Simulation summary

Task: estimate the r²SCAN+rVV10 result for the (010) surface of C7H8CuIN2O (space group P-1, no. 2) (terminated by H (out of CH), with 2 H, C, H, CO, C, CNH2, C, C (out of CH) and CH beneath).
Answer: surface energy 0.18 J/m²